cubic Pt3Rh (Pm-3m) by r2SCAN → V/N 14.9 Å³/atom
Hf2RhCu3 (P4mm) by r2SCAN → V/N 15.2 Å³/atom